Simulation summary

compound  space group  method  result
Mg6Pt2Ga  Immm  DFT (r2SCAN)  volume per atom 19.7 Å3/atom
monoclinic FeMn₃Nb₈O₂₄  P2  r²SCAN+U  splitting between the top valence band and the next same-spin band 0.58 eV; splitting between the highest spin-up and highest spin-down valence states 0.65 eV